Simulation summary

r2SCAN+rVV10 predicts that monolayer α-In2Se3 (under -2% biaxial strain, homogeneous polarization switching with fixed lattice constants) (remark: not checked against measurements) has a switching barrier of 21.20 meV per 5-atom cell. r²SCAN predicts that an α-In2Se3-type monolayer of Ga2Se3 (uniform polarization reversal at fixed lattice) (remark: not checked against measurements) has a switching barrier of 30.64 meV per 5-atom cell.